SCAN run on InGaPAs in R3m finished: calculated band-gap energy = 0.60 eV
DFT (LDA) run on cubic LuGe₂TaO₆ in Fm3̄m (remark: doubtful) finished: harmonic mean of the directional hole effective masses = 1.624 m_e
DFT (LDA) run on rhombohedral Sc₂ZnO₄ in R3m finished: harmonic mean of the directional hole effective masses = 0.976 m_e
DFT-PBEsol run on tetragonal Ru₃Ga in I4/mmm finished: mean atomic volume = 13.5 Å3/atom